{"compound": "(112̄0) PbSnPo₂ surface", "space_group": "R3̄m, no. 166", "system": "9.2 Å thin film", "method": "r2SCAN", "ionization potential [eV]": 4.5}
{"compound": "(100) Li₂BaGeO₄ surface", "space_group": "I4̄2m, no. 121", "system": "13.4 Å thin film", "method": "HISS+SOC", "ionization potential [eV]": 7.5}
{"compound": "VGe2O6", "space_group": "C2/c", "system": "(001) surface, 7.8 Å film", "method": "PBEsol", "ionization potential [eV]": 6.9}
{"compound": "(100) InAl₂Sb₃ surface", "space_group": "C2, no. 5", "system": "13.3 Å thin film", "method": "PBEsol+D3", "ionization potential [eV]": 4.6}
{"compound": "(001) SrP₂ surface", "space_group": "P2₁/c, no. 14", "system": "5.9 Å thin film", "method": "vdW-DF3-opt2", "ionization potential [eV]": 3.9}
{"compound": "(010) KTl₂Br₃ surface", "space_group": "Immm, no. 71", "system": "16.4 Å thin film", "method": "mBEEF", "ionization potential [eV]": 5.9}
{"compound": "Pb2SeTe", "space_group": "I41/amd", "system": "(100) surface, 6.3 Å film", "method": "BLYP", "ionization potential [eV]": 4.2}
{"compound": "(001) CuGaOS surface", "space_group": "P2₁/c, no. 14", "system": "14.7 Å thin film", "method": "HSE06", "ionization potential [eV]": 5.6}
{"compound": "SiSe2", "space_group": "P-4m2", "system": "sheet, 3 layers", "method": "LDA", "ionization potential [eV]": 4.6}
{"compound": "(110) BaZnO₂ surface", "space_group": "Pna2₁, no. 33", "system": "9.6 Å thin film", "method": "MS0", "ionization potential [eV]": 2.7}
{"compound": "(112̄0) GaAl₃P₃As surface", "space_group": "P3m1, no. 156", "system": "5.8 Å thin film", "method": "TM", "ionization potential [eV]": 5.7}
{"compound": "(112̄0) CsAgSnCl₆ surface", "space_group": "P312, no. 149", "system": "6.8 Å thin film", "method": "HSEsol", "ionization potential [eV]": 7.4}